{"formula": "NbWSe4", "sg": "P-6m2", "case": "neutral Se vacancy (next to 3 W), 24-atom cell", "xc": "rev-vdW-DF2", "average outward relaxation of the first-neighbor shell around the defect [Å]": -0.066, "maximum host-atom displacement [Å]": 0.082}
{"formula": "titanium nickel aluminum phosphide (Ti2Ni2AlP)", "sg": "R3m, No. 160", "case": "neutral vacancy on the titanium sublattice (4-fold site), 24-atom host supercell", "xc": "GGA-PBE", "average outward relaxation of the first-neighbor shell around the defect [Å]": -0.028, "maximum host-atom displacement [Å]": 0.061}
{"formula": "scandium aluminum gallium nitride (Sc2AlGaN4)", "sg": "P4/mmm, No. 123", "case": "neutral aluminum antisite on the gallium site, 32-atom host supercell", "xc": "GGA-PBE", "average outward relaxation of the first-neighbor shell around the defect [Å]": -0.059, "maximum host-atom displacement [Å]": 0.067}
{"formula": "Cu3TeS3Cl", "sg": "Cm", "case": "neutral Cu vacancy (site 1 of 2), under +0.5% of biaxial strain in the (11-20) plane, 32-atom cell", "xc": "GGA-PBE", "average outward relaxation of the first-neighbor shell around the defect [Å]": 0.044, "maximum host-atom displacement [Å]": 0.138}
{"formula": "MgCr2O4", "sg": "I41/amd", "case": "neutral Cr vacancy, 28-atom cell", "xc": "r²SCAN", "average outward relaxation of the first-neighbor shell around the defect [Å]": 0.175, "maximum host-atom displacement [Å]": 0.252}
{"formula": "indium gallium aluminum nitride (In4GaAlN6)", "sg": "P3m1, No. 156", "case": "neutral vacancy on the nitrogen sublattice (site 4 of 6), 36-atom host supercell", "xc": "DFT-LDA", "remark": "doubtful: the result may have an error that comes from the set-up or the analysis", "average outward relaxation of the first-neighbor shell around the defect [Å]": 0.165}
{"formula": "copper aluminum chromium sulfide (CuAlCr4S8)", "sg": "I-4m2, No. 119", "case": "neutral copper antisite on the sulfur site (next to 1 Al and 3 Cr), 28-atom host supercell", "xc": "GGA-PBE", "average outward relaxation of the first-neighbor shell around the defect [Å]": 0.076, "maximum host-atom displacement [Å]": 0.125}
{"formula": "La2FeCoSi2", "sg": "P-4m2", "case": "neutral Fe-on-Si antisite, 24-atom cell", "xc": "GGA-PBE", "average outward relaxation of the first-neighbor shell around the defect [Å]": -0.022, "maximum host-atom displacement [Å]": 0.039}